Simulation summary

[r2SCAN] ordered Ga0.5Al0.5Se [Pnma]: atomic volume = 24.6 A^3/atom
[r2SCAN+SOC] HfAu2Ga [P4/mmm]: atomic volume = 18.0 A^3/atom
[PBEsol] NaAuBaTeSe [P2], -0.8% uniaxial strain along [010]: wavenumber of the lowest-lying optical phonon at the Brillouin zone centre (negative if imaginary) = 35.43 cm-1, average high-frequency dielectric constant = 6.298, n_avg (long-wavelength limit, mean over directions) = 2.510
[HSE06] ordered Mg0.5Hg0.5S [R3m]: calculated smallest direct gap = 1.586 eV
[rVV10] ordered Mg0.4Zn0.6S0.4Se0.6 [R3m]: calculated smallest direct gap = 1.468 eV
[GFN1-xTB (tight binding)] ordered WS0.75Se1.25 [P3m1], +2.4% biaxial strain in the (0001) plane, other dimensions held (remark: doubtful: it relaxed to a cell whose proportions differ from the given one's by over 8%): strain energy per atom = 13.59 meV/atom, mean in-plane stress σ∥ (positive = tensile) = 4.783 GPa
[rVV10] Sn2HfS3Se3 [P3m1]: elastic tensor component C13 = 14.28 GPa, elastic tensor component C33 = 35.67 GPa, elastic tensor component C44 = 8.01 GPa, Poisson's ratio from the Hill-averaged bulk and shear moduli = 0.269
[HSE06] SrCu2O2 [I41/amd]: formation enthalpy = -1.44 eV per atom
[r2SCAN+rVV10] SnS (stannous sulfide) [Cmc21], at 4 GPa: maximum distance from Sn to its first-shell neighbors = 2.674 angstrom, volume change = -9.667 %
[PBEsol] RbIBr2 (rubidium dibromoiodate) [R-3m]: atomic volume = 36.5 A^3/atom
[PBEsol] ordered Cd0.2Zn0.8S0.2Te0.8 [Imm2]: elastic Debye temperature θD = 224.4 K
[vdW-DF2] Sc3NiAl3Si2 [P-62m]: calculated band-gap energy = 0.00 eV
[r2SCAN+D3(BJ)] ordered Hf0.5Ti0.5Se2 [P2/m], +2% biaxial strain in the (100) plane: atomic volume = 24.2 A^3/atom
[LDA (VWN)] Sc4S [R-3m], at 0.5 GPa: D(E) averaged from about 0.2 eV below to about 0.2 eV above EF = 1.406 states/eV per atom
[r2SCAN+D4] akimotoite (magnesium metasilicate): calculated smallest direct gap = 7.220 eV; vs observed: MgSiO3 (enstatite, Pbca): band gap 8.8 eV (300 K, normal-incidence specular reflectance)
[LDA] Ti7Ir [Pm-3]: atomic volume = 15.3 A^3/atom
[PBEsol] Si4GeC3 [P-43m]: D(E) averaged from about 0.4 eV below to about 0.4 eV above EF = 0.180 states/eV per atom, highest Gamma-point phonon wavenumber of the calculated cell = 651.5 cm-1, enthalpy of mixing ΔH_mix from the F-43m end members SiC and SiGe = 389.3 meV/atom
[LDA] MgGa2PbN4 [I-42m]: atomic volume = 12.7 A^3/atom
[PET-MAD-S 1.6 (machine-learned potential)] CdIn2PbCl6 [R3] (remark: without LO-TO splitting): highest Γ-point phonon frequency = 262 cm-1
[EAM (force field)] Au3Cu [Pm-3m], -4.5% uniaxial strain along [111] (remark: without LO-TO splitting): highest Γ-point phonon frequency = 193 cm-1
[AM05+U] CdHg5S2Te4 [P3m1]: calculated band-gap energy = 0.00 eV
[SCAN] Fe3PdO [Pm-3m], on the lattice of Fe3PdN: total magnetic moment per atom = 1.68 μB/atom
[PBEsol] Ca3MgSe4 [Pm-3m]: direction-averaged hole mass mh (harmonic mean) = 0.325 m_0, shear modulus (VRH average) = 35.51 GPa, Young's modulus (Voigt–Reuss–Hill average) = 87.47 GPa, highest Gamma-point phonon wavenumber of the calculated cell = 218.4 cm-1, enthalpy of mixing ΔH_mix from the Fm-3m end members MgSe and CaSe = 39.24 meV/atom, Poisson's ratio from the Hill-averaged bulk and shear moduli = 0.232
[HSE06] PdP2 (palladium diphosphide) [C2/c], on the lattice of PdAs2: calculated smallest direct gap = 1.155 eV